First-principles data

Crystal & Space group & Theory & Result \\
\hline
Cd₂B₂O₅ & P1̄ & DFT-r2SCAN & u_rms(O) along a at 298 K 0.120 Å; b-axis RMS displacement of O at 298 K 0.103 Å; 298 K rms displacement ⟨u_c²⟩^(1/2) of oxygen atoms 0.100 Å \\
Ba₂SrFe₂O₆ & I4/mmm & r²SCAN+U & 298 K rms displacement ⟨u_c²⟩^(1/2) of barium atoms 0.077 Å; rms displacement of Ba perpendicular to c at 298 K 0.076 Å; 298 K rms displacement ⟨u_c²⟩^(1/2) of strontium atoms 0.074 Å; rms displacement of Sr perpendicular to c at 298 K 0.074 Å; 298 K rms displacement ⟨u_c²⟩^(1/2) of iron atoms 0.070 Å; rms displacement of Fe perpendicular to c at 298 K 0.067 Å \\
Cs₂SeBr₄Cl₂ & I4/mmm & r²SCAN+rVV10 & 298 K rms displacement ⟨u_c²⟩^(1/2) of cesium atoms 0.155 Å; rms displacement of Cs perpendicular to c at 298 K 0.169 Å; 298 K rms displacement ⟨u_c²⟩^(1/2) of selenium atoms 0.134 Å; rms displacement of Se perpendicular to c at 298 K 0.131 Å; 298 K rms displacement ⟨u_c²⟩^(1/2) of bromine atoms 0.174 Å; rms displacement of Br perpendicular to c at 298 K 0.149 Å \\
BaGd₂Te₄ & Pnma & r²SCAN+rVV10 & u_rms(Te) along a at 298 K 0.108 Å; b-axis RMS displacement of Te at 298 K 0.101 Å; 298 K rms displacement ⟨u_c²⟩^(1/2) of tellurium atoms 0.108 Å \\
CsFe(SO₄)₂ & P3̄ & r²SCAN+U & 298 K rms displacement ⟨u_c²⟩^(1/2) of cesium atoms 0.172 Å; rms displacement of Cs perpendicular to c at 298 K 0.133 Å; 298 K rms displacement ⟨u_c²⟩^(1/2) of iron atoms 0.104 Å; rms displacement of Fe perpendicular to c at 298 K 0.082 Å; 298 K rms displacement ⟨u_c²⟩^(1/2) of sulfur atoms 0.097 Å; rms displacement of S perpendicular to c at 298 K 0.083 Å \\
Ag₂SiS₃ & P2₁/c & DFT-r2SCAN & u_rms(S) along a at 298 K 0.128 Å; b-axis RMS displacement of S at 298 K 0.129 Å; 298 K rms displacement ⟨u_c²⟩^(1/2) of sulfur atoms 0.142 Å \\
KErTe₂ & R3̄m & r²SCAN+rVV10 & 298 K rms displacement ⟨u_c²⟩^(1/2) of potassium atoms 0.127 Å; rms displacement of K perpendicular to c at 298 K 0.142 Å; 298 K rms displacement ⟨u_c²⟩^(1/2) of erbium atoms 0.112 Å; rms displacement of Er perpendicular to c at 298 K 0.100 Å; 298 K rms displacement ⟨u_c²⟩^(1/2) of tellurium atoms 0.105 Å; rms displacement of Te perpendicular to c at 298 K 0.103 Å \\
ZnSeO₃ & P2₁/c & DFT-r2SCAN & u_rms(Zn) along a at 298 K 0.112 Å; b-axis RMS displacement of Zn at 298 K 0.106 Å; 298 K rms displacement ⟨u_c²⟩^(1/2) of zinc atoms 0.104 Å; u_rms(Se) along a at 298 K 0.093 Å; b-axis RMS displacement of Se at 298 K 0.102 Å; 298 K rms displacement ⟨u_c²⟩^(1/2) of selenium atoms 0.105 Å \\
double perovskite Ca₂FeSbO₆ & - & r²SCAN+U & u_rms(Sb) along a at 298 K 0.052 Å; b-axis RMS displacement of Sb at 298 K 0.051 Å; 298 K rms displacement ⟨u_c²⟩^(1/2) of antimony atoms 0.052 Å; u_rms(O) along a at 298 K 0.078 Å; b-axis RMS displacement of O at 298 K 0.079 Å; 298 K rms displacement ⟨u_c²⟩^(1/2) of oxygen atoms 0.079 Å \\
MnGaAlO4 & Cmcm & r²SCAN+U & u_rms(Mn) along a at 298 K 0.081 Å; b-axis RMS displacement of Mn at 298 K 0.075 Å; 298 K rms displacement ⟨u_c²⟩^(1/2) of manganese atoms 0.076 Å; u_rms(Ga) along a at 298 K 0.082 Å; b-axis RMS displacement of Ga at 298 K 0.065 Å; 298 K rms displacement ⟨u_c²⟩^(1/2) of gallium atoms 0.073 Å \\
EuFe₄Al₈ & I4/mmm & DFT-r2SCAN & 298 K rms displacement ⟨u_c²⟩^(1/2) of europium atoms 0.074 Å; rms displacement of Eu perpendicular to c at 298 K 0.068 Å; 298 K rms displacement ⟨u_c²⟩^(1/2) of iron atoms 0.064 Å; rms displacement of Fe perpendicular to c at 298 K 0.067 Å; 298 K rms displacement ⟨u_c²⟩^(1/2) of aluminum atoms 0.079 Å; rms displacement of Al perpendicular to c at 298 K 0.076 Å \\
BaCa(CO3)2 & P21/m & DFT-r2SCAN & u_rms(C) along a at 298 K 0.088 Å; b-axis RMS displacement of C at 298 K 0.094 Å; 298 K rms displacement ⟨u_c²⟩^(1/2) of carbon atoms 0.096 Å; u_rms(O) along a at 298 K 0.112 Å; b-axis RMS displacement of O at 298 K 0.115 Å; 298 K rms displacement ⟨u_c²⟩^(1/2) of oxygen atoms 0.129 Å \\
CaGe(PO₄)₂ & C2/c & DFT-r2SCAN & u_rms(Ca) along a at 298 K 0.086 Å; b-axis RMS displacement of Ca at 298 K 0.097 Å; 298 K rms displacement ⟨u_c²⟩^(1/2) of calcium atoms 0.096 Å; u_rms(Ge) along a at 298 K 0.062 Å; b-axis RMS displacement of Ge at 298 K 0.058 Å; 298 K rms displacement ⟨u_c²⟩^(1/2) of germanium atoms 0.059 Å \\
HgZnSe2 & Pna21 & r²SCAN+rVV10 & u_rms(Se) along a at 298 K 0.126 Å; b-axis RMS displacement of Se at 298 K 0.123 Å; 298 K rms displacement ⟨u_c²⟩^(1/2) of selenium atoms 0.124 Å \\
Pr3Si6N11 & P4bm & DFT-r2SCAN & 298 K rms displacement ⟨u_c²⟩^(1/2) of praseodymium atoms 0.074 Å; rms displacement of Pr perpendicular to c at 298 K 0.058 Å; 298 K rms displacement ⟨u_c²⟩^(1/2) of silicon atoms 0.053 Å; rms displacement of Si perpendicular to c at 298 K 0.053 Å; 298 K rms displacement ⟨u_c²⟩^(1/2) of nitrogen atoms 0.067 Å; rms displacement of N perpendicular to c at 298 K 0.069 Å \\
BiIn₂S₄ & P4/nnc & r²SCAN+rVV10 & 298 K rms displacement ⟨u_c²⟩^(1/2) of bismuth atoms 0.119 Å; rms displacement of Bi perpendicular to c at 298 K 0.121 Å; 298 K rms displacement ⟨u_c²⟩^(1/2) of indium atoms 0.094 Å; rms displacement of In perpendicular to c at 298 K 0.149 Å; 298 K rms displacement ⟨u_c²⟩^(1/2) of sulfur atoms 0.126 Å; rms displacement of S perpendicular to c at 298 K 0.125 Å \\
AgGeF₅ & C2/c & DFT-r2SCAN & u_rms(Ag) along a at 298 K 0.144 Å; b-axis RMS displacement of Ag at 298 K 0.144 Å; 298 K rms displacement ⟨u_c²⟩^(1/2) of silver atoms 0.125 Å; u_rms(Ge) along a at 298 K 0.111 Å; b-axis RMS displacement of Ge at 298 K 0.120 Å; 298 K rms displacement ⟨u_c²⟩^(1/2) of germanium atoms 0.116 Å \\
Be2SeS & P-4m2 & DFT-r2SCAN & 298 K rms displacement ⟨u_c²⟩^(1/2) of beryllium atoms 0.088 Å; rms displacement of Be perpendicular to c at 298 K 0.087 Å; 298 K rms displacement ⟨u_c²⟩^(1/2) of selenium atoms 0.072 Å; rms displacement of Se perpendicular to c at 298 K 0.071 Å; 298 K rms displacement ⟨u_c²⟩^(1/2) of sulfur atoms 0.073 Å; rms displacement of S perpendicular to c at 298 K 0.073 Å \\
YTe₂ & P4/nmm & r²SCAN+rVV10 & 298 K rms displacement ⟨u_c²⟩^(1/2) of yttrium atoms 0.098 Å; rms displacement of Y perpendicular to c at 298 K 0.121 Å; 298 K rms displacement ⟨u_c²⟩^(1/2) of tellurium atoms 0.093 Å; rms displacement of Te perpendicular to c at 298 K 0.132 Å \\
hexagonal Cs₂NaGaF₆ & - & DFT-r2SCAN & 298 K rms displacement ⟨u_c²⟩^(1/2) of fluorine atoms 0.128 Å; rms displacement of F perpendicular to c at 298 K 0.128 Å \\
Li₂Ta₄O₁₁ & R3̄c & DFT-r2SCAN & 298 K rms displacement ⟨u_c²⟩^(1/2) of lithium atoms 0.111 Å; rms displacement of Li perpendicular to c at 298 K 0.180 Å; 298 K rms displacement ⟨u_c²⟩^(1/2) of tantalum atoms 0.062 Å; rms displacement of Ta perpendicular to c at 298 K 0.064 Å; 298 K rms displacement ⟨u_c²⟩^(1/2) of oxygen atoms 0.081 Å; rms displacement of O perpendicular to c at 298 K 0.082 Å \\
AuSb₂Xe₂F₁₂ & P1̄ & r²SCAN+rVV10 & u_rms(Xe) along a at 298 K 0.192 Å; b-axis RMS displacement of Xe at 298 K 0.162 Å; 298 K rms displacement ⟨u_c²⟩^(1/2) of xenon atoms 0.153 Å; u_rms(F) along a at 298 K 0.190 Å; b-axis RMS displacement of F at 298 K 0.196 Å; 298 K rms displacement ⟨u_c²⟩^(1/2) of fluorine atoms 0.190 Å \\
BaCu₂O₃ & Cmmm & DFT-r2SCAN & u_rms(O) along a at 298 K 0.082 Å; b-axis RMS displacement of O at 298 K 0.073 Å; 298 K rms displacement ⟨u_c²⟩^(1/2) of oxygen atoms 0.130 Å \\
GeNb2O6 & Cc & DFT-r2SCAN & u_rms(Ge) along a at 298 K 0.081 Å; b-axis RMS displacement of Ge at 298 K 0.079 Å; 298 K rms displacement ⟨u_c²⟩^(1/2) of germanium atoms 0.096 Å; u_rms(Nb) along a at 298 K 0.065 Å; b-axis RMS displacement of Nb at 298 K 0.065 Å; 298 K rms displacement ⟨u_c²⟩^(1/2) of niobium atoms 0.062 Å \\